First-principles data

Task: estimate the DFT-PBE result for Fe2Ni3 (P-3m1) ((0001) in-plane biaxial strain of -4.5%).
Answer: εzz (z normal to the (0001) plane) 0.803 %

Task: estimate the rev-vdW-DF2 result for Pt3Se4Te2 (P3m1) (+1% biaxial strain in the (0001) plane).
Answer: εzz (z normal to the (0001) plane) -1.443 %

Q: What does DFT-PBE give for NiAs-type barium oxide (P63/mmc) ((0001) in-plane biaxial strain of +0.5%)?
A: The εzz (z normal to the (0001) plane) is -0.180 %.

Q: What does r2SCAN+D3(BJ) give for ordered In0.25Ga0.75Se0.625S0.375 (P3m1) ((0001) in-plane biaxial strain of -1.5%)?
A: The εzz (z normal to the (0001) plane) is 0.768 %.

Q: What does DFT (LDA) give for NbTi3C4 (R-3m) ((0001) in-plane biaxial strain of +2%)?
A: The εzz (z normal to the (0001) plane) is -1.235 %.

Task: estimate the DFT-PBE result for SrHfCO (R3m) (-1.6% biaxial strain in the (0001) plane).
Answer: εzz (z normal to the (0001) plane) 0.729 %

Task: estimate the DFT-PBEsol result for Ti6AlSiC4 (P-6m2) ((0001) in-plane biaxial strain of -2.25%).
Answer: εzz (z normal to the (0001) plane) 1.247 %

Q: What does DFT-PBE give for MgZn6Se7 (R3m) ((0001) in-plane biaxial strain of -0.8%)?
A: The εzz (z normal to the (0001) plane) is 0.503 %.

Task: estimate the DFT-PBE result for ordered Ga0.25Al0.75Sb (R3m) ((0001) in-plane biaxial strain of -0.75%).
Answer: εzz (z normal to the (0001) plane) 0.373 %

Task: estimate the DFT-PBEsol result for CeB3C3 (R3m) ((0001) in-plane biaxial strain of -3%).
Answer: εzz (z normal to the (0001) plane) 2.997 %

Task: estimate the DFT-PBE result for Ta4WC5 (R-3m) ((0001) in-plane biaxial strain of +0.75%).
Answer: εzz (z normal to the (0001) plane) -0.600 %

Task: estimate the DFT-PBEsol result for 4H-SiC (P63mc) (-1.6% biaxial strain in the (0001) plane).
Answer: εzz (z normal to the (0001) plane) 0.348 %

Task: estimate the DFT-r2SCAN result for ordered Ga0.4Al0.6P0.2Sb0.8 (R3m) ((0001) in-plane biaxial strain of +2%).
Answer: εzz (z normal to the (0001) plane) -0.916 %

Q: What does DFT-PBE give for TiVO3 (R-3) ((0001) in-plane biaxial strain of -2%) (remark: not the ground state)?
A: The εzz (z normal to the (0001) plane) is 2.084 %.

Q: What does PBE+D3(BJ) give for WZrS4 (P-6m2) ((0001) in-plane biaxial strain of +3%)?
A: The εzz (z normal to the (0001) plane) is -0.983 %.

Q: What does DFT-PBEsol give for NaNbSe2 (P63/mmc) ((0001) in-plane biaxial strain of -2.4%)?
A: The εzz (z normal to the (0001) plane) is 1.681 %.